First-principles data

[DFT-PBEsol] Cu [Fm-3m], solute Pd on the (111) surface, unreconstructed, with the A step (close-packed, with a square microfacet), on the vicinal (557) surface with terraces 12.4 Å wide, one Pd per 7.6 Å of step, with Pd attached to the step as an adatom: vertical distance above the unrelaxed step edge = -0.05 Å, signed horizontal distance from the ideal, unrelaxed step edge (downhill positive) = 2.10 Å, shortest palladium-copper distance = 2.48 Å
[DFT-PBEsol] W (wolfram) [#229], atomic nitrogen adsorbed on the (110) surface, unreconstructed vicinal (5 4 -1) surface, steps along [1-11], terrace width 11.6 Å, one N per 8.2 Å of step length, N at a step site, bound to 2 step-edge W: vertical distance above the unrelaxed step edge = 1.02 Å, signed horizontal distance from the ideal, unrelaxed step edge (downhill positive) = 0.58 Å, shortest nitrogen-tungsten distance = 1.89 Å
[DFT-PBEsol] Al (aluminium) [#225], atomic oxygen adsorbed on the (111) surface, non-reconstructed (332) vicinal, 13.1 Å terraces separated by close-packed type-B steps with triangular microfacets, O occupying fcc step sites 8.5 Å apart along the step, each binding 2 Al on the step edge and 1 in the terrace: vertical distance above the unrelaxed step edge = 0.76 Å, signed horizontal distance from the ideal, unrelaxed step edge (downhill positive) = -0.84 Å, shortest oxygen-aluminum distance = 1.85 Å
[DFT-PBEsol] TiN [Fm-3m], adsorbed atomic C on the (100) surface, unreconstructed, with the step along [010], on the vicinal (501) surface with terraces 10.5 Å wide, one C per 8.4 Å of step, with C at the step, bonded to 1 N of the step's edge and 1 Ti of the terrace: vertical distance above the unrelaxed step edge = 1.20 Å, signed horizontal distance from the ideal, unrelaxed step edge (downhill positive) = -0.34 Å, shortest carbon-nitrogen distance = 1.29 Å